1. gaseous SnBr3: PBE0-D3(BJ) Sn-Br bond distance, center to ligand 2.489 Å, q_IAO of the central Sn 0.79 e, Bader partial charge on the Sn centre 1.36 e
2. gaseous SnBrI2⁻, singlet, anion of: bromodiiodotin: ωB97X-D3(BJ) Sn–Br separation 2.594 Å, Sn–I distance (center to ligand) 2.785 Å, Br–Sn–I interatomic angle 97 deg, I-Sn-I bond angle 97 deg
3. gaseous SnBr2I⁻, singlet, anion of: dibromoiodotin: ωB97X-D3(BJ) Sn–Br distance (center to ligand) 2.596 Å, Sn–I separation 2.788 Å, Br-Sn-Br bond angle 97 deg, min ∠Br-Sn-I 96 deg, largest Br–Sn–I bond angle 97 deg
4. gaseous SnBr2⁺, doublet, cation of: tin dibromide: ωB97X-D3(BJ) Sn–Br distance (center to ligand) 2.398 Å, Br-Sn-Br bond angle 120 deg